Simulation summary

Task: estimate the PBEsol result for TaTi₂C₃ in P4/nmm, tetragonal.
Answer: formation energy -0.87 eV per atom